DFT results

orthorhombic ThFe₂Al₁₀ (space group Cmcm, No. 63) was studied in r2SCAN, where its electrons per atom (filled shells, Al 3p) equals 2.1 and its band centre from the Fermi level (filled shells, Al 3p) equals -4.07 eV.